Ga3In3P4Sb2 [P3m1], under +3% shear between [11-20] and [1-100] by r²SCAN → lowest zone-centre optic mode frequency (negative when imaginary) 27.62 cm^-1